Calculated properties

r2SCAN+DMFT at 600 K with a fixed double counting, paramagnetic, with an assumed rate for phonons predicts that CrCo6Ga5 in Cmmm has an electrical resistivity at 600 K from dynamical mean-field theory of 151.1 uOhm cm and a thermopower S (DMFT, PM phase, 600 K) of -25 uV/K.